DFT results

At the r2SCAN+SOC level, a Sn atom occupying a Bi lattice site (SnBi) in Pd9Al2Bi [P4/mmm] (1 in every 4 substituted) shows a N(E) within ~0.4 eV of EF of 0.506 states/eV per atom. At the BEEF-vdW level, ordered Hf0.5Ti0.5WSi2 [Pm] shows a N(E) within ~0.4 eV of EF of 0.449 states/eV per atom. According to r2SCAN+SOC, CaMg3Zn8 [Cm] has a N(E) within ~0.4 eV of EF of 0.284 states/eV per atom. At the DFT-LDA level, a Pd atom occupying a Rh lattice site (PdRh) in Ca2Rh3P [R-3m] (1 in every 12 substituted) shows a N(E) within ~0.4 eV of EF of 0.495 states/eV per atom. According to revTPSS, A15 Cr3Rh [Pm-3n] has a N(E) within ~0.4 eV of EF of 1.434 states/eV per atom. According to SCAN+rVV10, a neutral Y interstitial in Mg3Y3PdAuCu [P3] (27-atom cell) (remark: doubtful: a label or description may not fit the structure that was computed) has a N(E) within ~0.4 eV of EF of 0.653 states/eV per atom. According to TASK, Nb4Mo3Ru7 [P2/m] has a N(E) within ~0.4 eV of EF of 0.587 states/eV per atom. According to HSE12s, Y3Sb2Se [P-3m1] has a N(E) within ~0.4 eV of EF of 0.263 states/eV per atom. According to rMS-RPBEl, rutile iridium(IV) oxide has a N(E) within ~0.4 eV of EF of 0.463 states/eV per atom. At the HSEsol level, Ti2GaC MAX phase [P63/mmc] shows a N(E) within ~0.4 eV of EF of 0.271 states/eV per atom. At the r2SCAN meta-GGA level, a neutral Hf-on-Al antisite (HfAl) in HfGaAl2 [I4/mmm] (cell size N_atoms = 36) shows a N(E) within ~0.4 eV of EF of 0.311 states/eV per atom. At the DFT (PBEsol) level, a Mo atom occupying a Ta lattice site (MoTa) (site 2 of 4) in ordered Ta0.5Nb0.5As0.125P0.875 [Cm] (1 in every 8 substituted) shows a N(E) within ~0.4 eV of EF of 0.260 states/eV per atom.